Simulation summary

When the reaction Ru(CH2CHCHCH2)(PhEt)* → Ru(cyclo[C(CHCH3)CHCHCHCHCH])(CH2CHCHCH2)* + H* on Ru(0001) precovered with 7.5 H per nm² (1.59 nm² cell, PhEt: ethylbenzene) is calculated with r2SCAN+rVV10//rev-vdW-DF2 (remark: the same calculation in rev-vdW-DF2 missed its lab check on clean surfaces' barriers; a bond is so stretched that an adsorbate may be little more than its pieces), the activation barrier from the adsorbed reactant is 0.43 eV.
We ran RPBE//rev-vdW-DF2 on the reaction Ir(acac)3* → Ir(CH3C(O)CC(CH3)O)(acac)2* + H* on Ir(211) precovered with 5.5 O per nm² (1.82 nm² cell, acac: acetylacetonate) (remark: the layer rearranges into a higher form than its reference, and a lower one may exist; the search may have missed a lower arrangement of the layer; the reactant is unbound in this method, so this means little) and found that its activation barrier from the adsorbed reactant is 1.20 eV.